First-principles data

When triclinic TiV7O16 (space group P1) is calculated with HSE12s (remark: doubtful: it includes the strain energy of another functional's geometry), the mixing energy relative to TiO2 and VO2 in the Pbca structure is 2.931 meV atom⁻¹.
We ran r²SCAN on substitutional Cu on the Pd site (CuPd) (12-fold site) in tetragonal Pd5InGe (space group P4/mmm) (sublattice concentration 1/20) and found that its electronic DOS in a window of about ±0.4 eV centered on the Fermi energy is 0.271 states/eV per atom.
We ran optB86b-vdW on substitutional Pt on the Cu site (PtCu) (next to 7 Cu, 4 Ga and 1 Ge) in orthorhombic Cu4GaGe (space group Imma) (with 12.5% platinum) (remark: doubtful: the cells may differ in a second way, such as a distortion that only some of them made, so their differences needn't come from the stated change) and found that its electronic DOS in a window of about ±0.4 eV centered on the Fermi energy is 0.253 states/eV per atom.
When W substituting for Sc in CrB-type ScSi (space group Cmcm) (1 in 14) is calculated with HSE, the ΔE_sub is 2.18 eV.